Calculated properties

| Crystal | Symmetry | System | Method | Computed band-gap energy [eV] |
|---|---|---|---|---|
| ordered Hf0.5Zr0.5SeTe | P-3m1 | using the HfTiSe2Te2 cell parameters | rMS-RPBEl | 0.00 |